According to transition-state theory on optB88-vdW//r2SCAN+rVV10, the reaction O-H* + HfCl4 → O-HfCl3* + HCl at a full inhibitor layer of dichlorodimethylsilane (bound by SiMe2Cl2 + H* → SiC2H6Cl* + HCl; 2.8 per nm²) on amorphous SiO2 with 4.1 OH per nm² (1.45 nm² cell, gas at 10 Pa) (remark: not checked against measurements; one patch of a glass that a learned potential made; the slab has a lower form; with estimated vibrations) has a log10(r_net / s⁻¹) per site at 150 °C, competing reactions neglected of -1.5, a log10(r_net / s⁻¹) per site at 250 °C, competing reactions neglected of -1.3 and a log10(r_net / s⁻¹) per site at 350 °C, competing reactions neglected of -1.2.
At the transition-state theory on rev-vdW-DF2//r2SCAN+rVV10 level, the reaction N-H* + SiH3(NSi2H6) → N-SiH3* + disilazane on a-Si3N4 surface bearing 4.3 NH2 groups and 4.3 NH groups per nm² (10 Pa gas pressure, 1.16 nm² cell) (remark: this method missed its lab check on sticking probabilities; its edge-sharing tetrahedra may be unusually reactive; one patch of a glass that a learned potential made; the slab has a lower form; with estimated vibrations) shows a log10(r_net / s⁻¹) per site at 150 °C, competing reactions neglected of -5.7, a log10(r_net / s⁻¹) per site at 250 °C, competing reactions neglected of -4.9, a log10(r_net / s⁻¹) per site at 350 °C, competing reactions neglected of -4.3 and a log10(r_net / s⁻¹) per site at 450 °C, competing reactions neglected of -3.8.